Calculations on 4Hb-TaS2 with r2SCAN-L yield a density of states within about 0.4 eV of the Fermi energy of 0.528 states/eV per atom.
Calculations on Mg3ZnO4 (C2/c) with r2SCAN yield a lattice constant a of 10.33 angstrom, a b-axis length of 5.969 angstrom and a c-axis lattice parameter of 5.173 angstrom.
Calculations on Cu2AgAu4 (Pbam) with HSEsol yield a density of states within about 0.4 eV of the Fermi energy of 0.255 states/eV per atom.
With WC, we obtain for Hg substituting for Al (site 3 of 8) in Ti2TaMoAl8 (Pmm2) (1 in 16) a density of states within about 0.4 eV of the Fermi energy of 0.534 states/eV per atom.
Calculations on v_Ga⁰ (site 2 of 2) in ordered In0.5Ga0.5N (Cc) (cell size N_atoms = 32) with r2SCAN+D3(BJ)-ATM yield a net spin magnetisation per cell of 3 μ_B and a largest on-site spin moment of 0.640 μ_B.
Calculations on the (100) facet of AlFe2 (I4/mmm) (t_film = 5.7 Å) with PBEsol yield a workfunction of 3.97 eV.
With r2SCAN, we obtain for Al substituting for C in Sn2Si5C (Pm) (1 in 4) a density of states within about 0.4 eV of the Fermi energy of 0.159 states/eV per atom.
With PBEsol, we obtain for TlPd2Pt (P4/mmm) a density of states within about 0.4 eV of the Fermi energy of 0.817 states/eV per atom.
With r2SCAN, we obtain for the (101) surface of Fe2PtPdNi2 (P4/mmm) (7.7 Å film) a γ_surf of 2.06 J m⁻².
With BEEF-vdW, we obtain for a neutral Se vacancy (next to 1 Sn and 2 Ti) in a sheet of ZrTi2Sn2Se10 (30-atom cell) an E_vac − E_CBM of 5.41 eV.
With r2SCAN, we obtain for the (100) facet of RuMoV (P4/nmm) (t_film = 6.0 Å) a γ_surf of 3.05 J m⁻².
With r2SCAN, we obtain for BaSrAl4S8 (C222) a calculated density of 2.828 g/cm^3, an average nearest-neighbor distance of 2.384 angstrom, a lattice constant a of 5.923 angstrom, a b-axis length of 10.77 angstrom, a c-axis lattice parameter of 10.85 angstrom and a mean nearest-neighbour (NN) distance of barium for a coordination number of 8 of 3.268 angstrom.
With HSE06, we obtain for Sc3As2S (Immm) a density of states within about 0.2 eV of the Fermi energy of 0.238 states/eV per atom.
Calculations on Sb_Sn in ordered SnSi1.5Ge1.5C (C2) (sublattice concentration 1/6) with LDA (remark: doubtful: it includes the strain energy of another functional's geometry) yield a substitutional energy of 0.50 eV.
With r2SCAN, we obtain for beta-FeSO4 a theoretical largest eigenvalue gap in the neighborhood of the Fermi level of 1.081 eV and a theoretical energy of the lowest unoccupied state relative to the highest occupied state of 1.081 eV.
With PBEsol+DMFT, we obtain for the (001) surface of TiMoAl4 (Imma) (12.1 Å film) a theoretical energy gap of 0.00 eV.
With r2SCAN+SOC, we obtain for a neutral Ti vacancy (site 2 of 2) in Ti4AuGaC2 (P-6m2) (32-atom cell) (remark: doubtful: the average over energy may be far from the value at the Fermi level itself, and can even change the other way) a density of states within about 0.4 eV of the Fermi energy of 0.545 states/eV per atom.
With rVV10, we obtain for a 2D slab of Zr2HfSe2Te4 (Cm) (1-layer-thick film) a cleavage energy Ecl of 0.40 J m⁻².
Calculations on Ag substituting for Mg in MgFePd6 (P4/mmm) (1 in 4) with r2SCAN yield a density of states within about 0.4 eV of the Fermi energy of 0.759 states/eV per atom, a spin polarization around the Fermi energy of -24.88 % and a largest on-site spin moment of 3.549 μ_B.
Calculations on PbIn9Zr4Mg2 (P1) (two solute atoms far from each other) with MS0 yield a density of states within about 0.4 eV of the Fermi energy of 0.463 states/eV per atom.
Calculations on v_Cd⁰ in cubic CdO2 (Pa-3) (24-atom supercell, Cd-rich conditions) with PBEsol yield a formation energy E_f of 2.97 eV.
With B3LYP, we obtain for Mg2BaS3 (Immm) a theoretical largest eigenvalue gap in the neighborhood of the Fermi level of 3.457 eV and a theoretical energy of the lowest unoccupied state relative to the highest occupied state of 3.457 eV.
Calculations on InPt2Sc (P4/mmm) with LDA (remark: doubtful: it includes the strain energy of another functional's geometry) yield a ΔEf of -0.90 eV atom⁻¹.
With r2SCAN, we obtain for a (11-20)-oriented film of BaGeAs (≈9 Å thick, As → P substitution at the outermost As sites) a workfunction of 2.98 eV.